GGA-PBEsol gives Ba3GeO (Pnma, No. 62) ([001]–[100] shear strain: +1.2%) (remark: doubtful: the gap is so narrow that the bands may be inverted) a harmonic average of the effective mass of holes over crystal directions of 0.346 m_0.

rev-vdW-DF2 gives hexagonal boron nitride (remark: doubtful) a harmonic average of the effective mass of holes over crystal directions of 0.971 m_0.